compound, space group, method, remark, mixing enthalpy with respect to P-1 Bi4O7 and P-1 Sb4O7 [meV atom⁻¹]
BiSb7O14, #1, r2SCAN, doubtful: the cell and its end members may not have kept one structure, -31.81